Relaxed structures from a DFT study of Zn on S's site in free-standing monolayer 2H-MoS2

They can include metastable forms and reference structures, such as a clean host or a free molecule. Learned potentials proposed many of the starting structures, and made any amorphous part.

A slab (Mo36S71Zn, charge +2), relaxed in HSE06:
108
Lattice="18.902 0 0 -9.451 16.3696 0 0 0 19" pbc="T T F"
S -0.002 1.82 7.669
S 3.159 1.841 7.68
S 6.298 1.833 7.724
S 9.453 1.827 7.723
S 12.609 1.83 7.719
S 15.767 1.852 7.688
S -1.597 4.517 7.688
S 1.596 4.54 7.665
S 4.737 4.547 7.719
S 7.883 4.549 7.724
S 11.03 4.549 7.726
S 14.176 4.547 7.726
S -3.157 7.263 7.719
S -0.003 7.265 7.704
S 3.159 7.272 7.707
S 6.309 7.273 7.717
S 9.456 7.272 7.724
S 12.601 7.271 7.725
S -4.731 9.998 7.723
S -1.581 9.999 7.711
S 1.576 10 7.705
S 4.732 10 7.711
S 7.882 9.998 7.717
S 11.028 9.997 7.723
S -6.314 12.727 7.724
S -3.159 12.731 7.715
S -0.003 12.734 7.709
S 3.154 12.733 7.705
S 6.308 12.726 7.707
S 9.457 12.722 7.719
S -7.89 15.442 7.68
S 7.893 15.446 7.665
S -4.734 15.465 7.718
S -1.579 15.468 7.715
S 1.576 15.468 7.711
S 4.733 15.468 7.704
Mo 0 0.007 9.189
Mo 3.113 0.022 9.244
Mo 15.789 0.019 9.231
Mo -1.551 2.714 9.228
Mo 1.569 2.725 9.189
Mo 0.002 5.414 9.231
Mo 6.293 0.009 9.265
Mo 9.452 0.004 9.264
Mo 12.61 0.007 9.258
Mo 4.716 2.736 9.274
Mo 7.875 2.732 9.274
Mo 11.033 2.731 9.273
Mo 14.192 2.73 9.272
Mo -3.144 5.442 9.272
Mo 3.15 5.45 9.255
Mo 6.306 5.458 9.271
Mo 9.455 5.456 9.276
Mo 12.604 5.455 9.277
Mo -1.577 8.174 9.258
Mo 1.578 8.175 9.251
Mo 4.728 8.181 9.262
Mo 7.879 8.183 9.27
Mo 11.028 8.182 9.276
Mo 14.177 8.178 9.273
Mo -3.153 10.911 9.264
Mo 0 10.909 9.254
Mo 3.153 10.912 9.254
Mo 6.306 10.913 9.262
Mo 9.452 10.907 9.271
Mo 12.598 10.911 9.274
Mo -4.737 13.643 9.265
Mo -1.58 13.644 9.259
Mo 1.579 13.644 9.254
Mo 4.736 13.644 9.251
Mo 7.882 13.645 9.255
Mo 11.015 13.646 9.274
S 3.107 1.809 10.815
S 6.297 1.821 10.819
S 9.455 1.817 10.818
S 12.612 1.815 10.816
S 15.804 1.812 10.791
S -1.543 4.505 10.791
S 1.554 4.515 10.777
S 7.879 4.549 10.825
S 11.029 4.545 10.826
S 14.18 4.545 10.825
S 4.728 4.559 10.815
S 0.003 7.246 10.788
S -3.141 7.268 10.816
S 3.147 7.271 10.805
S 6.301 7.279 10.817
S 9.452 7.275 10.824
S 12.604 7.274 10.826
S -4.722 10.001 10.818
S -1.571 9.997 10.806
S 1.575 9.997 10.8
S 4.725 10.004 10.807
S 7.873 10.002 10.817
S 11.026 10 10.824
S -6.304 12.734 10.819
S -3.153 12.734 10.81
S 0.001 12.731 10.801
S 3.156 12.735 10.8
S 6.303 12.737 10.805
S 9.442 12.724 10.815
S -7.889 15.502 10.815
S -4.747 15.473 10.798
S -1.579 15.462 10.81
S 1.583 15.46 10.806
S 4.753 15.473 10.788
S 7.893 15.495 10.777
Zn 0.499 1.53 11.335

A slab (Mo36S71Zn, charge +2), relaxed in HSE06:
108
Lattice="18.902 0 0 -9.451 16.3696 0 0 0 19" pbc="T T F"
S -0.001 1.819 7.684
S 3.151 1.845 7.691
S 6.299 1.83 7.733
S 9.451 1.826 7.735
S 12.604 1.83 7.731
S 15.753 1.846 7.692
S -1.599 4.533 7.692
S 1.598 4.535 7.69
S 4.732 4.55 7.738
S 7.878 4.551 7.738
S 11.024 4.551 7.738
S 14.17 4.551 7.737
S -3.159 7.268 7.731
S 0 7.266 7.724
S 3.159 7.268 7.731
S 6.305 7.274 7.738
S 9.451 7.275 7.74
S 12.597 7.275 7.737
S -4.732 10 7.734
S -1.579 9.999 7.725
S 1.579 9.999 7.725
S 4.732 10 7.734
S 7.879 9.999 7.738
S 11.023 10 7.738
S -6.311 12.728 7.732
S -3.157 12.731 7.726
S 0 12.732 7.724
S 3.157 12.731 7.725
S 6.311 12.728 7.731
S 9.451 12.724 7.738
S -7.898 15.446 7.691
S 7.899 15.446 7.69
S -4.734 15.465 7.726
S -1.578 15.466 7.726
S 1.578 15.466 7.725
S 4.734 15.465 7.724
Mo 0 0.012 9.216
Mo 15.792 0.022 9.249
Mo -1.564 2.722 9.22
Mo 1.565 2.723 9.215
Mo 0 5.411 9.249
Mo 3.111 0.023 9.25
Mo 6.294 0.008 9.275
Mo 9.451 0.003 9.276
Mo 12.609 0.008 9.273
Mo 4.715 2.731 9.284
Mo 7.873 2.732 9.286
Mo 11.03 2.732 9.285
Mo 14.187 2.731 9.282
Mo 3.147 5.446 9.282
Mo 15.754 5.446 9.282
Mo 6.303 5.458 9.289
Mo 9.451 5.457 9.289
Mo 12.599 5.458 9.288
Mo -1.578 8.175 9.273
Mo 1.578 8.175 9.273
Mo 4.727 8.18 9.285
Mo 7.876 8.184 9.289
Mo 11.025 8.184 9.289
Mo 14.175 8.18 9.285
Mo -3.153 10.911 9.276
Mo 0 10.908 9.271
Mo 3.153 10.912 9.276
Mo 6.305 10.914 9.285
Mo 9.451 10.909 9.289
Mo 12.597 10.913 9.285
Mo -4.736 13.643 9.274
Mo -1.579 13.644 9.271
Mo 1.58 13.644 9.271
Mo 4.736 13.644 9.273
Mo 7.883 13.648 9.282
Mo 11.018 13.649 9.283
S 3.104 1.813 10.809
S 6.295 1.817 10.83
S 9.452 1.817 10.83
S 12.608 1.817 10.829
S 15.798 1.813 10.806
S -1.548 4.51 10.806
S 1.547 4.51 10.806
S 4.728 4.549 10.834
S 7.877 4.547 10.839
S 11.025 4.546 10.838
S 14.174 4.549 10.834
S 0 7.246 10.805
S -3.146 7.271 10.829
S 3.146 7.271 10.828
S 6.3 7.276 10.838
S 9.451 7.275 10.839
S 12.601 7.276 10.838
S -4.724 10.004 10.83
S -1.573 9.998 10.82
S 1.574 9.998 10.82
S 4.724 10.004 10.83
S 7.875 10.003 10.838
S 11.027 10.003 10.838
S -6.303 12.737 10.829
S -3.154 12.736 10.821
S 0 12.732 10.816
S 3.155 12.736 10.82
S 6.302 12.738 10.829
S 9.451 12.728 10.834
S -7.893 15.502 10.809
S -4.752 15.475 10.807
S -1.58 15.461 10.821
S 1.581 15.461 10.82
S 4.752 15.475 10.805
S 7.894 15.502 10.806
Zn 0.033 1.801 11.316

A slab (Mo36S71Zn, charge +1, net moment 1 μB), relaxed in HSE06:
108
Lattice="18.902 0 0 -9.451 16.3696 0 0 0 19" pbc="T T F"
S -1.593 4.581 7.735
S -7.861 15.43 7.74
S -0.006 1.815 7.765
S 3.136 1.845 7.786
S 6.292 1.83 7.818
S 9.447 1.825 7.82
S 12.598 1.826 7.812
S 15.731 1.82 7.76
S 1.59 4.521 7.788
S 4.721 4.545 7.828
S 7.868 4.548 7.825
S 11.016 4.547 7.815
S 14.163 4.55 7.8
S -3.159 7.288 7.79
S 0.007 7.279 7.796
S 3.156 7.262 7.82
S 6.297 7.268 7.826
S 9.442 7.271 7.819
S 12.592 7.275 7.805
S -4.727 10.004 7.798
S -1.57 10.008 7.797
S 1.584 10.003 7.81
S 4.729 9.997 7.823
S 7.871 9.995 7.818
S 11.021 9.997 7.806
S -6.295 12.719 7.791
S -3.144 12.733 7.797
S 0.008 12.736 7.808
S 3.159 12.732 7.815
S 6.308 12.727 7.815
S 9.447 12.72 7.803
S 7.874 15.445 7.767
S -4.719 15.463 7.795
S -1.571 15.467 7.808
S 1.58 15.466 7.814
S 4.732 15.462 7.812
Mo 3.127 0.005 9.322
Mo 15.781 0.016 9.334
Mo 1.541 2.703 9.322
Mo 14.185 2.735 9.348
Mo -1.587 2.783 9.255
Mo -0.007 5.433 9.322
Mo -3.152 5.465 9.332
Mo -4.728 8.186 9.347
Mo -1.578 8.184 9.34
Mo -6.301 10.911 9.348
Mo -3.149 10.913 9.345
Mo -7.869 13.637 9.335
Mo -4.727 13.639 9.34
Mo -9.404 16.341 9.266
Mo 6.297 0.003 9.354
Mo 9.453 0.003 9.362
Mo 12.609 0.008 9.359
Mo 4.707 2.725 9.37
Mo 7.868 2.729 9.371
Mo 11.027 2.731 9.366
Mo 3.139 5.44 9.371
Mo 6.295 5.453 9.378
Mo 9.446 5.455 9.37
Mo 12.597 5.46 9.356
Mo 1.576 8.18 9.356
Mo 4.723 8.177 9.373
Mo 7.873 8.181 9.371
Mo 11.023 8.183 9.359
Mo 0.003 10.912 9.352
Mo 3.154 10.913 9.364
Mo 6.305 10.913 9.369
Mo 9.452 10.908 9.358
Mo -1.574 13.644 9.351
Mo 1.582 13.645 9.36
Mo 4.737 13.644 9.361
Mo 7.887 13.647 9.352
S 3.094 1.795 10.888
S 6.288 1.811 10.913
S 9.451 1.818 10.914
S 12.615 1.825 10.907
S 15.808 1.833 10.88
S -1.566 4.542 10.872
S 1.527 4.505 10.887
S 4.716 4.54 10.923
S 7.874 4.544 10.923
S 11.029 4.55 10.913
S 14.181 4.556 10.891
S -3.15 7.276 10.889
S -0.006 7.256 10.882
S 3.138 7.267 10.914
S 6.298 7.274 10.924
S 9.453 7.276 10.916
S 12.604 7.278 10.903
S -4.723 10.005 10.895
S -1.576 10 10.893
S 1.572 10 10.905
S 4.725 10.003 10.916
S 7.88 10.004 10.916
S 11.031 10.004 10.904
S -6.298 12.732 10.891
S -3.153 12.733 10.893
S 0 12.732 10.901
S 3.157 12.736 10.91
S 6.313 12.741 10.909
S 9.462 12.732 10.895
S -7.872 15.47 10.875
S -4.744 15.464 10.881
S -1.579 15.459 10.903
S 1.583 15.464 10.908
S 4.751 15.475 10.893
S 7.916 15.505 10.882
Zn -0.246 1.695 11.265

A slab (Mo36S71Zn, net moment 2 μB), relaxed in HSE06:
108
Lattice="18.902 0 0 -9.451 16.3696 0 0 0 19" pbc="T T F"
S 0 1.819 7.826
S 3.178 1.813 7.8
S 6.308 1.82 7.845
S 12.594 1.819 7.845
S 15.724 1.813 7.8
S 4.731 4.55 7.846
S 14.172 4.55 7.845
S -1.584 4.574 7.8
S 1.584 4.574 7.8
S -3.155 7.281 7.844
S 0 7.283 7.842
S 3.155 7.282 7.845
S -1.576 10.007 7.848
S 1.576 10.007 7.848
S -6.297 12.724 7.845
S -3.148 12.73 7.849
S 3.149 12.73 7.848
S 6.298 12.725 7.844
S 9.452 12.726 7.846
S -7.857 15.439 7.8
S 7.857 15.439 7.8
S -4.719 15.456 7.843
S -1.572 15.459 7.849
S 1.572 15.459 7.848
S 4.719 15.456 7.842
S 9.451 1.819 7.853
S 7.878 4.548 7.853
S 11.024 4.548 7.852
S 6.303 7.276 7.852
S 9.451 7.275 7.855
S 12.6 7.276 7.852
S -4.726 10.003 7.852
S 4.726 10.003 7.852
S 7.876 10.001 7.852
S 11.027 10.001 7.852
S 0 12.732 7.851
Mo 1.608 2.748 9.314
Mo 17.294 2.747 9.316
Mo 9.451 16.331 9.315
Mo 3.142 0.005 9.371
Mo 6.302 0.001 9.393
Mo 9.451 -0.001 9.399
Mo 12.6 0.001 9.392
Mo 15.761 0.005 9.371
Mo 4.725 2.725 9.384
Mo 7.875 2.728 9.4
Mo 11.027 2.728 9.399
Mo 14.177 2.725 9.384
Mo 0 5.446 9.371
Mo -3.147 5.458 9.384
Mo 3.147 5.458 9.384
Mo 6.302 5.457 9.398
Mo 9.451 5.456 9.402
Mo 12.601 5.457 9.398
Mo -4.725 8.184 9.399
Mo -1.577 8.185 9.392
Mo 1.577 8.186 9.392
Mo 4.726 8.184 9.399
Mo 7.876 8.185 9.402
Mo 11.027 8.185 9.402
Mo -6.301 10.913 9.399
Mo -3.149 10.913 9.398
Mo 0 10.913 9.397
Mo 3.15 10.913 9.398
Mo 6.301 10.913 9.399
Mo 9.451 10.912 9.398
Mo -7.872 13.643 9.384
Mo -4.725 13.639 9.393
Mo -1.575 13.641 9.398
Mo 1.576 13.641 9.397
Mo 4.726 13.639 9.392
Mo 7.873 13.643 9.384
S 3.12 1.817 10.92
S 6.294 1.818 10.941
S 9.451 1.818 10.947
S 12.609 1.818 10.941
S 15.782 1.817 10.919
S -1.559 4.522 10.919
S 1.559 4.522 10.919
S 4.72 4.544 10.934
S 7.874 4.546 10.948
S 11.028 4.546 10.948
S 14.182 4.544 10.934
S -3.146 7.27 10.941
S 0 7.263 10.928
S 3.146 7.27 10.941
S 6.299 7.274 10.948
S 9.451 7.275 10.95
S 12.603 7.274 10.948
S -4.724 10.004 10.947
S -1.574 10.001 10.944
S 1.575 10.001 10.944
S 4.725 10.004 10.946
S 7.876 10.006 10.948
S 11.026 10.006 10.948
S -6.303 12.738 10.941
S -3.152 12.734 10.945
S 0 12.732 10.945
S 3.153 12.734 10.944
S 6.304 12.738 10.941
S 9.451 12.738 10.934
S -7.889 15.487 10.92
S -4.736 15.466 10.928
S -1.578 15.461 10.945
S 1.578 15.461 10.944
S 4.737 15.466 10.928
S 7.89 15.486 10.919
Zn 0.004 1.818 11.2

A slab (Mo36S71Zn), relaxed in HSE06:
108
Lattice="18.902 0 0 -9.451 16.3696 0 0 0 19" pbc="T T F"
S 0.01 1.825 7.82
S 3.204 1.808 7.793
S 6.322 1.819 7.835
S 9.457 1.82 7.846
S 12.594 1.822 7.842
S 15.722 1.823 7.792
S -1.571 4.518 7.842
S 1.593 4.597 7.794
S 4.75 4.561 7.828
S 7.895 4.554 7.847
S 3.161 7.294 7.835
S 6.316 7.289 7.847
S 1.567 10.001 7.847
S 4.729 10.008 7.846
S -0.014 12.723 7.85
S 3.137 12.721 7.837
S 6.3 12.724 7.842
S 4.698 15.444 7.818
S 7.867 15.434 7.794
S -7.9 15.479 7.842
S -1.581 15.454 7.846
S 1.56 15.453 7.837
S 14.185 4.548 7.865
S 11.038 4.553 7.859
S -3.15 7.257 7.872
S -0.005 7.27 7.852
S 9.466 7.284 7.864
S 12.609 7.277 7.874
S -4.732 10 7.879
S -1.586 9.994 7.865
S 7.887 10.011 7.859
S 11.031 10.01 7.875
S -6.316 12.742 7.872
S -3.164 12.726 7.864
S 9.456 12.74 7.866
S -4.732 15.458 7.851
Mo 18.792 0.02 9.342
Mo 17.286 2.623 9.339
Mo 1.651 2.77 9.297
Mo 6.288 16.363 9.35
Mo 3.146 0.034 9.38
Mo 6.3 0.004 9.391
Mo 4.746 2.735 9.368
Mo 7.885 2.731 9.392
Mo 11.029 2.726 9.398
Mo 14.178 2.712 9.394
Mo -3.136 5.429 9.41
Mo 0.027 5.434 9.38
Mo 3.167 5.47 9.369
Mo 6.316 5.465 9.387
Mo 9.461 5.46 9.405
Mo 12.609 5.451 9.415
Mo -4.719 8.176 9.425
Mo -1.573 8.172 9.411
Mo 1.579 8.182 9.391
Mo 4.732 8.191 9.392
Mo 7.883 8.192 9.405
Mo 11.033 8.189 9.42
Mo -6.305 10.923 9.425
Mo -3.154 10.911 9.417
Mo -0.005 10.907 9.402
Mo 3.146 10.91 9.392
Mo 6.301 10.917 9.398
Mo 9.45 10.923 9.416
Mo -4.735 13.649 9.41
Mo -1.582 13.64 9.401
Mo 1.567 13.636 9.388
Mo 4.715 13.634 9.379
Mo -7.892 13.668 9.411
Mo 7.863 13.652 9.395
Mo -0.004 16.367 9.391
Mo 3.138 16.364 9.379
S 3.151 1.846 10.919
S 6.303 1.825 10.934
S 9.452 1.815 10.941
S 12.601 1.804 10.938
S 15.759 1.762 10.936
S -1.529 4.45 10.913
S 1.599 4.531 10.919
S 7.88 4.548 10.942
S 4.736 4.553 10.919
S 0.011 7.251 10.937
S 3.157 7.273 10.934
S 6.304 7.278 10.943
S 1.576 9.997 10.943
S 4.723 10.006 10.942
S -0.002 12.73 10.944
S 3.144 12.731 10.934
S 6.288 12.74 10.939
S -7.936 15.549 10.913
S -4.74 15.482 10.937
S -1.58 15.464 10.943
S 1.571 15.456 10.934
S 4.719 15.456 10.913
S 7.831 15.496 10.937
S 11.03 4.539 10.955
S 14.187 4.527 10.954
S -3.135 7.251 10.963
S 9.452 7.276 10.958
S 12.606 7.269 10.968
S -4.725 10.004 10.969
S -1.572 9.996 10.957
S 7.871 10.011 10.955
S 11.023 10.011 10.968
S -3.155 12.738 10.957
S -6.314 12.758 10.963
S 9.439 12.752 10.955
Zn 0.167 1.922 11.208

A slab (Mo36S71Zn), relaxed in HSE06:
108
Lattice="18.902 0 0 -9.451 16.3696 0 0 0 19" pbc="T T F"
S -0.005 1.816 7.824
S 3.187 1.802 7.781
S 6.311 1.817 7.841
S 12.598 1.821 7.847
S 15.736 1.819 7.815
S 4.73 4.549 7.84
S -1.591 4.566 7.81
S 1.579 4.586 7.781
S -0.005 7.285 7.841
S 3.154 7.285 7.84
S 1.575 10.008 7.847
S 3.15 12.732 7.848
S 6.3 12.728 7.846
S -7.865 15.436 7.808
S 7.867 15.447 7.813
S -4.719 15.451 7.842
S -1.571 15.458 7.848
S 1.575 15.46 7.849
S 4.724 15.46 7.843
S 9.453 1.819 7.852
S 7.879 4.548 7.851
S 11.026 4.548 7.855
S 14.172 4.551 7.851
S -3.157 7.279 7.851
S 6.303 7.277 7.851
S 9.452 7.275 7.857
S 12.6 7.276 7.857
S -4.727 10.002 7.857
S -1.578 10.007 7.85
S 4.727 10.005 7.851
S 7.877 10.002 7.854
S 11.027 10.001 7.857
S -6.3 12.724 7.851
S -3.148 12.728 7.851
S 0 12.732 7.851
S 9.452 12.726 7.85
Mo -1.591 2.753 9.336
Mo 1.617 2.752 9.28
Mo 9.465 16.342 9.333
Mo 6.302 0 9.391
Mo 9.452 -0.001 9.398
Mo 12.603 0.001 9.394
Mo 15.762 0.006 9.377
Mo 4.724 2.721 9.376
Mo 7.875 2.727 9.398
Mo 11.027 2.728 9.401
Mo 14.178 2.727 9.389
Mo -0.01 5.446 9.367
Mo -3.148 5.457 9.393
Mo 3.144 5.459 9.375
Mo 6.3 5.456 9.394
Mo 9.45 5.455 9.403
Mo 12.6 5.457 9.403
Mo -4.726 8.184 9.405
Mo -1.578 8.187 9.395
Mo 1.576 8.185 9.39
Mo 4.724 8.184 9.397
Mo 7.875 8.184 9.403
Mo 11.026 8.184 9.406
Mo -6.301 10.913 9.405
Mo -3.15 10.913 9.402
Mo 0 10.913 9.398
Mo 3.15 10.914 9.397
Mo 6.301 10.914 9.4
Mo 9.451 10.911 9.402
Mo -7.874 13.643 9.393
Mo -4.725 13.638 9.395
Mo -1.575 13.641 9.398
Mo 1.577 13.642 9.397
Mo 4.727 13.642 9.393
Mo 7.875 13.643 9.388
Mo -6.314 16.366 9.367
S 3.106 1.817 10.904
S 6.29 1.818 10.937
S 9.45 1.818 10.946
S 12.608 1.817 10.943
S 15.782 1.821 10.923
S -1.555 4.531 10.933
S 1.553 4.51 10.903
S 4.715 4.541 10.926
S 7.87 4.545 10.946
S 14.18 4.543 10.942
S -3.146 7.272 10.946
S 0.001 7.262 10.926
S 3.145 7.267 10.936
S 6.296 7.272 10.946
S -1.573 10.002 10.947
S 1.575 10 10.943
S 4.724 10.003 10.945
S 7.874 10.004 10.95
S -6.301 12.737 10.947
S -3.151 12.734 10.947
S 0.001 12.732 10.945
S 3.153 12.734 10.944
S 6.303 12.738 10.942
S 9.449 12.737 10.941
S -7.88 15.486 10.932
S -4.736 15.467 10.927
S -1.578 15.462 10.944
S 1.579 15.461 10.944
S 4.737 15.467 10.932
S 7.893 15.485 10.921
S 11.026 4.545 10.95
S 9.448 7.274 10.952
S 12.602 7.274 10.953
S -4.724 10.004 10.951
S 11.025 10.005 10.953
Zn -0.004 1.815 11.219

A slab (Mo36S71Zn, charge -1, net moment 1 μB), relaxed in r2SCAN+rVV10:
108
Lattice="19.0338 0 0 -9.5169 16.4837 0 0 0 19" pbc="T T F"
S 0.005 1.836 7.91
S 3.227 1.816 7.859
S 6.366 1.828 7.9
S 9.52 1.829 7.91
S 12.675 1.827 7.902
S 15.814 1.812 7.854
S -1.582 4.591 7.88
S 1.597 4.623 7.865
S 4.773 4.587 7.898
S 7.941 4.581 7.911
S 11.107 4.58 7.914
S 14.277 4.579 7.911
S -3.171 7.325 7.915
S 0 7.328 7.909
S 3.179 7.341 7.903
S 6.352 7.335 7.912
S 9.523 7.332 7.919
S 12.693 7.329 7.92
S -4.759 10.073 7.923
S -1.589 10.071 7.917
S 1.582 10.074 7.911
S 4.758 10.076 7.912
S 7.934 10.079 7.916
S 11.106 10.079 7.921
S -6.345 12.823 7.915
S -3.173 12.816 7.916
S -0.006 12.814 7.912
S 3.161 12.812 7.906
S 6.337 12.814 7.905
S 9.518 12.827 7.913
S 7.895 15.545 7.857
S -7.915 15.567 7.877
S -4.749 15.563 7.905
S -1.584 15.561 7.908
S 1.574 15.56 7.905
S 4.732 15.553 7.89
Mo 3.183 0.018 9.446
Mo 4.778 2.744 9.444
Mo 17.38 2.72 9.392
Mo 1.67 2.779 9.378
Mo 3.179 5.507 9.445
Mo 6.323 16.477 9.433
Mo 9.473 16.45 9.392
Mo 7.938 2.746 9.465
Mo 11.103 2.744 9.466
Mo 14.267 2.733 9.451
Mo -3.162 5.487 9.459
Mo 0.015 5.486 9.45
Mo 6.353 5.499 9.461
Mo 9.523 5.496 9.47
Mo 12.693 5.492 9.47
Mo -4.753 8.24 9.476
Mo -1.584 8.239 9.469
Mo 1.588 8.244 9.463
Mo 4.761 8.246 9.466
Mo 7.935 8.248 9.471
Mo 11.107 8.246 9.476
Mo -6.344 10.996 9.477
Mo -3.171 10.988 9.475
Mo -0.002 10.986 9.47
Mo 3.168 10.988 9.467
Mo 6.343 10.993 9.468
Mo 9.517 10.998 9.472
Mo -4.756 13.738 9.468
Mo -1.587 13.733 9.469
Mo 1.58 13.731 9.465
Mo 4.747 13.73 9.457
Mo 7.917 13.744 9.454
Mo -7.929 13.753 9.46
Mo -3.165 16.482 9.461
Mo -0.002 16.479 9.465
Mo 3.159 16.476 9.456
S 3.165 1.843 10.999
S 6.347 1.83 11.015
S 9.518 1.827 11.022
S 12.69 1.822 11.015
S 15.873 1.805 11.004
S -1.563 4.52 10.993
S 1.594 4.551 10.996
S 4.761 4.578 11.001
S 7.933 4.579 11.021
S 11.108 4.575 11.024
S 14.286 4.565 11.012
S -3.162 7.312 11.025
S 0.005 7.311 11.013
S 3.172 7.323 11.017
S 6.346 7.327 11.021
S 9.519 7.328 11.027
S 12.694 7.322 11.029
S -4.757 10.074 11.031
S -1.584 10.068 11.028
S 1.585 10.069 11.024
S 4.757 10.076 11.023
S 7.931 10.082 11.026
S 11.102 10.082 11.03
S -6.35 12.838 11.025
S -3.173 12.823 11.027
S -0.002 12.818 11.024
S 3.167 12.819 11.02
S 6.339 12.83 11.017
S 9.512 12.842 11.014
S -7.96 15.625 10.993
S -4.762 15.577 11.01
S -1.587 15.567 11.022
S 1.583 15.563 11.019
S 4.751 15.565 11.003
S 7.918 15.604 11.001
Zn 0.057 1.888 11.146

A slab (Mo36S71Zn, charge -1, net moment 3 μB), relaxed in r2SCAN+rVV10:
108
Lattice="19.0338 0 0 -9.5169 16.4837 0 0 0 19" pbc="T T F"
S 0 1.831 7.663
S 3.198 1.823 7.678
S 6.354 1.829 7.739
S 12.681 1.829 7.738
S 15.837 1.823 7.678
S -1.592 4.604 7.678
S 1.592 4.604 7.678
S 4.763 4.581 7.735
S 14.272 4.581 7.735
S -3.175 7.334 7.739
S 0 7.341 7.729
S 3.176 7.334 7.739
S -1.586 10.079 7.748
S 1.586 10.079 7.748
S -6.338 12.813 7.74
S -3.167 12.817 7.749
S 3.167 12.817 7.748
S 6.339 12.813 7.739
S 9.518 12.816 7.736
S 7.912 15.55 7.678
S -7.911 15.55 7.68
S -4.745 15.56 7.73
S -1.581 15.564 7.749
S 1.581 15.564 7.748
S 4.746 15.56 7.729
S 9.517 1.83 7.753
S 7.933 4.578 7.754
S 11.101 4.578 7.754
S 6.346 7.327 7.754
S 9.517 7.326 7.76
S 12.689 7.328 7.754
S -4.757 10.074 7.754
S 4.758 10.073 7.753
S 7.93 10.072 7.754
S 11.104 10.072 7.755
S 0 12.82 7.752
Mo -1.589 2.748 9.185
Mo 1.59 2.749 9.184
Mo 9.516 16.479 9.184
Mo 3.164 0.005 9.259
Mo 6.345 -0.002 9.295
Mo 15.871 0.004 9.258
Mo 4.75 2.74 9.276
Mo 7.928 2.744 9.307
Mo 11.106 2.744 9.306
Mo 14.284 2.74 9.275
Mo -3.162 5.49 9.276
Mo 0 5.484 9.258
Mo 3.162 5.49 9.276
Mo 6.341 5.492 9.303
Mo 9.517 5.492 9.313
Mo 12.693 5.492 9.303
Mo -4.755 8.24 9.306
Mo -1.585 8.242 9.294
Mo 1.585 8.242 9.294
Mo 4.755 8.241 9.306
Mo 7.93 8.242 9.313
Mo 11.105 8.242 9.313
Mo -6.343 10.992 9.307
Mo -3.17 10.99 9.307
Mo 0.001 10.989 9.307
Mo 3.171 10.99 9.307
Mo 6.344 10.992 9.306
Mo 9.517 10.993 9.304
Mo -7.928 13.747 9.277
Mo -4.757 13.736 9.295
Mo -1.585 13.736 9.307
Mo 1.586 13.736 9.306
Mo 4.758 13.737 9.294
Mo 7.93 13.747 9.276
Mo 0 16.481 9.307
Mo 3.173 16.482 9.294
S 3.108 1.831 10.807
S 6.325 1.829 10.85
S 12.71 1.829 10.848
S 15.926 1.83 10.805
S -1.553 4.523 10.806
S 1.553 4.523 10.805
S 4.738 4.567 10.839
S 14.296 4.566 10.838
S -3.16 7.309 10.849
S 0 7.303 10.834
S 3.161 7.309 10.849
S 6.353 12.839 10.849
S 9.517 12.844 10.839
S -7.963 15.625 10.806
S -4.778 15.579 10.836
S 4.778 15.579 10.834
S 7.962 15.624 10.806
S 9.518 1.829 10.862
S 7.924 4.575 10.863
S 11.111 4.575 10.863
S 6.338 7.321 10.863
S 9.517 7.325 10.868
S 12.696 7.321 10.863
S -4.756 10.073 10.863
S -1.584 10.067 10.859
S 1.585 10.067 10.859
S 4.757 10.074 10.862
S 7.931 10.081 10.863
S 11.103 10.081 10.864
S -6.353 12.838 10.85
S -3.176 12.824 10.86
S 0.001 12.82 10.863
S 3.178 12.825 10.859
S -1.592 15.569 10.86
S 1.593 15.569 10.859
Zn 0.004 1.83 11.337
